Simulation summary

We ran ωB97X-D3(BJ) on gaseous GaMeI⁺ (singlet, cation of: iodo(methyl)gallium) and found that its Hirshfeld charge q(Ga) is 0.73 e, its methyl ligand charge (Hirshfeld) is 0.10 e and its Hirshfeld charge q(I) is 0.17 e.
When gaseous GaCl3(CO)⁺ (doublet, cation of: carbonyltrichlorogallium) is calculated with ωB97X-D3(BJ), the Hirshfeld charge q(Ga) is 0.55 e, the minimum Hirshfeld atomic charge q(Cl) is -0.06 e, the maximum Hirshfeld atomic charge q_max(Cl) is 0.10 e, the sum of Hirshfeld atomic charges over the CO ligand is 0.31 e, the Ga Hirshfeld spin population is 0.01 and the minimum Hirshfeld spin population on any Cl atom is 0.00.
When gaseous Ga(MeCp)Me⁺ (singlet, cation of: methyl(methylcyclopentadienyl)gallium) is calculated with ωB97X-D3(BJ), the Hirshfeld charge q(Ga) is 0.59 e, the Hirshfeld charge q(MeCp) is 0.36 e and the methyl ligand charge (Hirshfeld) is 0.05 e.
We ran ωB97X-D3(BJ) on gaseous Ga(NEt2)2 (name: bis(diethylamido)gallium) and found that its Hirshfeld charge q(Ga) is 0.32 e, its Hirshfeld charge on each diethylamido ligand is -0.16 e, its Ga Hirshfeld spin population is 0.64 and its Hirshfeld spin population on each diethylamido ligand is 0.18.